Calculated properties

N on O's site in amorphous InGaZnO4 (cooled at 270 K/ps), at an O site originally bonded to Ga at 1.84 Å, Zn at 1.98 Å, Zn at 2.15 Å, In at 2.20 Å; r2SCAN (remark: a learned potential made the glass; not checked against measurements, and a related check on crystals missed; one site in one model); (+/-) thermodynamic transition level above the valence band edge: 0.48 eV
CH3CH + O → CH3C + OH reaction with all species adsorbed on Rh(211); harmonic transition-state theory on optB88-vdW//rev-vdW-DF2 (remark: the same calculation in rev-vdW-DF2 missed its lab check on barriers); log₁₀(k1/s⁻¹), forward step, per site with θ = 1 for each adsorbed reactant, T = 200 °C: 0.3; log₁₀(k1/s⁻¹), forward step, per site with θ = 1 for each adsorbed reactant, T = 300 °C: 2.5; log₁₀(k1/s⁻¹), forward step, per site with θ = 1 for each adsorbed reactant, T = 400 °C: 4.1; 300 °C reverse rate constant per site at unit coverages, log10(k/s⁻¹): -2.8